Formula, Space group, Method, Result
Te6As3P5, No. 6, rev-vdW-DF2, mean nearest-neighbour (NN) distance of arsenic for a coordination number of 3 2.654 angstrom; mean nearest-neighbour (NN) distance of phosphorus for a coordination number of 3 2.622 angstrom
Sr2AgCuBiAs, No. 8, r2SCAN, mean nearest-neighbour (NN) distance of arsenic for a coordination number of 3 2.545 angstrom; mean nearest-neighbour (NN) distance of bismuth for a coordination number of 3 2.770 angstrom
In4As3PS4, No. 8, PBEsol, mean nearest-neighbour (NN) distance of arsenic for a coordination number of 3 2.558 angstrom; mean nearest-neighbour (NN) distance of phosphorus for a coordination number of 3 2.456 angstrom
Y2Ga6As3N5, No. 38, r2SCAN, mean nearest-neighbour (NN) distance of arsenic for a coordination number of 3 2.533 angstrom